DFT results

We ran PBEsol+D3(BJ) on ZnGaAlS4 (space group I-4) ((001) biaxial strain, ε = +1.2%) and found that its hole effective mass (harmonic mean over directions) is 0.581 m_e.

We ran DFT-LDA on BaCuSF (barium copper sulfur fluoride) (space group P4/nmm) and found that its hole effective mass (harmonic mean over directions) is 0.852 m_e.

When Cd4Te3Se (space group P-43m) is calculated with DFT (PBEsol), the hole effective mass (harmonic mean over directions) is 0.130 m_e.

When Sr3SnHf2O9 (space group P4/mmm) (at 1.5 GPa) is calculated with DFT (r2SCAN), the hole effective mass (harmonic mean over directions) is 1.320 m_e.

We ran DFT (PBEsol) on zinc blende cadmium telluride (space group F-43m) and found that its hole effective mass (harmonic mean over directions) is 0.136 m_e, its polycrystalline shear modulus in the Voigt-Reuss-Hill approximation is 14.03 GPa, its Hill-averaged Young's modulus is 37.84 GPa, its C11 is 52.95 GPa and its C12 is 35.96 GPa. As measured, CdTe (F-43m) has a hole mass of 0.63 m_e (zincblende, 300 K), a shear modulus of 14.2 GPa, a Young's modulus of 36.5 GPa, a C11 of 53.3 GPa (zinc blende) and a C12 of 36.5 GPa (zinc blende).

When PdPtSe2O6 (space group P-1) is calculated with r2SCAN+rVV10, the hole effective mass (harmonic mean over directions) is 2.548 m_e.

We ran mBJ on AgAlTe2 (space group I-42d) (-1.5% biaxial strain in the (100) plane) and found that its hole effective mass (harmonic mean over directions) is 0.452 m_e.

We ran DFT (PBEsol) on RaAgSH (space group P4/nmm) and found that its hole effective mass (harmonic mean over directions) is 0.733 m_e, its polycrystalline shear modulus in the Voigt-Reuss-Hill approximation is 23.31 GPa, its Hill-averaged Young's modulus is 60.29 GPa, its C11 is 90.49 GPa and its C12 is 26.61 GPa.

When CdCl3 (space group C2) is calculated with DFT (PBEsol) (remark: doubtful), the hole effective mass (harmonic mean over directions) is 3.771 m_e.

When Se (selenium) (space group P21) is calculated with HSE06+D3(BJ) (remark: doubtful), the hole effective mass (harmonic mean over directions) is 0.437 m_e. In the lab, Se (trigonal, P3121) shows a hole mass of 1.4 m_e (density-of-states).

We ran r2SCAN+D3(BJ) on cyclododecasulfur (sulfur) ((001) biaxial strain, ε = -3%) (remark: doubtful) and found that its hole effective mass (harmonic mean over directions) is 1.329 m_e.

We ran DFT (r2SCAN) on RbInI4O12 (space group C2) (remark: doubtful) and found that its hole effective mass (harmonic mean over directions) is 3.020 m_e.

We ran optB88-vdW on PbGe2SeTe2 (space group Immm) (remark: doubtful) and found that its hole effective mass (harmonic mean over directions) is 0.074 m_e.

We ran mBJ on BaSr2Ti3O9 (space group P-3m1) (+1.6% biaxial strain in the (0001) plane) and found that its hole effective mass (harmonic mean over directions) is 1.469 m_e.

When Cs2HfBr5I (space group I4mm) is calculated with DFT (r2SCAN), the hole effective mass (harmonic mean over directions) is 0.974 m_e.

When Be2HgZn2Se5 (space group R3m) (+0.75% uniaxial strain along [11-20]) is calculated with DFT (r2SCAN), the hole effective mass (harmonic mean over directions) is 0.487 m_e, the strain energy is 0.260 meV per atom and the uniaxial tensile stress (negative in compression) is 0.559 GPa.

When MoW3S8 (space group Imm2) (-1% uniaxial strain along [100]) is calculated with rev-vdW-DF2, the hole effective mass (harmonic mean over directions) is 0.734 m_e, the strain energy is 1.380 meV per atom and the uniaxial tensile stress (negative in compression) is -2.347 GPa.

When Na2ThSb2 (space group P-3m1) is calculated with SOGGA11 (remark: doubtful), the hole effective mass (harmonic mean over directions) is 0.370 m_e.

We ran DFT (r2SCAN) on ZnAl2SnN4 (space group P1) (remark: doubtful) and found that its hole effective mass (harmonic mean over directions) is 1.072 m_e.

We ran DFT (r2SCAN) on In6AlAsP2Sb4 (space group Cm) (remark: doubtful: the gap is so narrow that the bands may be inverted) and found that its hole effective mass (harmonic mean over directions) is 0.059 m_e.

When Ca2HgO2Cl2 (space group C2/m) is calculated with DFT (r2SCAN), the hole effective mass (harmonic mean over directions) is 1.625 m_e.

We ran rev-vdW-DF2 on Bi7SbTe12 (space group Pm) and found that its hole effective mass (harmonic mean over directions) is 0.142 m_e.

We ran OFR2 on Ag4AlGa3Se8 (space group C2) and found that its hole effective mass (harmonic mean over directions) is 0.250 m_e.

When C26H18N4Ni (space group Cmc21) is calculated with TM (remark: doubtful), the hole effective mass (harmonic mean over directions) is 4.527 m_e.